Calculated properties

CaCu<sub>5</sub>In (Pnma) by r2SCAN => ρ<sub>calc</sub> 7.27 g cm⁻³, energy above the lowest-energy combination of other phases 17 meV/atom, atomization energy per atom 3.58 eV atom⁻¹, DOS(E<sub>F</sub>) 0.37 per eV per atom
BiAsS<sub>3</sub> (Pnma) by r2SCAN+rVV10 (remark: without LO-TO splitting) => ω<sub>max</sub>(Γ) 366 1/cm
Bi6RuO12 (P-1) by r2SCAN => flatness of the crystal's equilibrium form 1.09, relative area of the most exposed facet family in the Wulff construction 23 %, surface energy weighted by Wulff facet area fractions 0.352 J m-2
Ruddlesden–Popper Sr<sub>4</sub>V<sub>3</sub>O<sub>10</sub> by r2SCAN => elongation ratio of the Wulff shape 1, flatness of the crystal's equilibrium form 1.467, relative area of the most exposed facet family in the Wulff construction 42 %, surface energy weighted by Wulff facet area fractions 0.99 J m-2, nanoparticle formation energy (size 5 nm) -2.941 eV atom⁻¹, equilibrium morphology sphericity 0.86
Zr<sub>2</sub>TcCo (Fm-3m), (110)-oriented surface by r2SCAN => E<sub>ad</sub> of O using r²SCAN -2.58 eV, E<sub>ad</sub> of C using r²SCAN 0.80 eV, E<sub>ads</sub>(C) − E<sub>ads</sub>(O) (r2SCAN) 3.382 eV
Sr<sub>3</sub>Pt<sub>2</sub>Zn<sub>3</sub> (Cmcm), (010)-oriented surface by RPBE => ΔE_H (RPBE) -0.17 eV, energy of adsorption of CO (GGA-RPBE) -0.67 eV, RPBE-calculated ΔE<sub>ads</sub>(H) − ΔE<sub>ads</sub>(CO) 0.50 eV
Cd2ZnTe3 (Cc), In on Cd's site by r2SCAN+rVV10, against HSE06's band edges => depth of the deepest CTL from the closest band edge 0.07 eV, dopant donor ionisation energy from the conduction-band edge 0.07 eV
BiMg<sub>2</sub>FeO<sub>6</sub> (R3) by r2SCAN+rVV10 => volume 11.0 A^3/atom
Cs<sub>3</sub>Mn<sub>2</sub>Br<sub>7</sub> (I4/mmm) by r2SCAN+rVV10 => volume 33.8 A^3/atom
Sn5Te6 (C2/m) by HSE06 => total magnetic moment per atom 0.00 μB per atom
La<sub>2</sub>Ni<sub>2</sub>Zn (Immm), H interstitial defect by r2SCAN => E<sub>b</sub> of one added H atom 0.72 eV, relaxation volume of one H interstitial 4.2 Å^3, change in total magnetic moment of the cell on adding one H atom 0.00 Bohr magnetons
Pu<sub>5</sub>Ru<sub>2</sub>Pt (I4/mcm) by r2SCAN => enthalpy of formation -0.42 eV atom⁻¹
C49 TiSi2 (Cmcm), (101) surface by r2SCAN => surface energy γ 1.72 J m-2
Rh<sub>18</sub>Zn<sub>10</sub>AlB<sub>8</sub> (P4/mbm) by r2SCAN => total magnetic moment per atom 0.00 μB per atom
TaSn<sub>2</sub> (Fddd), (011)-oriented surface by r2SCAN => non-dissociative CH<sub>4</sub> adsorption energy with the r2SCAN functional -0.14 eV
AuCu3-type PrSn<sub>3</sub>, (221)-oriented surface by LDA => surface energy γ 0.71 J m-2